Crystal  Case  Method  Remark  Result
CoCp2 adsorbed on fluorinated α-Al2O3(0001), with 15.3 bridging F per nm²  0.73 intact molecules per nm²  r2SCAN+rVV10  -  shortest nonbonded distance from adsorbate H to surface F 2.60 Å; largest change in Co-C bond length on adsorption 0.010 Å
CH4 adsorbed on an amorphous SiO2 surface carrying 4.1 F per nm²  0.69 intact molecules per nm²  r2SCAN+rVV10  one small patch, and a learned potential made the glass; the surface is metastable, as it has a lower form  shortest nonbonded distance from adsorbate H to surface F 2.53 Å; largest change in C-H bond length on adsorption 0.002 Å
trimethyl(pyrrolidino)silane adsorbed on β-Si3N4(0001) with 6.0 F and 6.0 NH per nm²  0.67 intact molecules per nm²  r2SCAN+rVV10  -  shortest nonbonded distance from adsorbate H to surface F 2.49 Å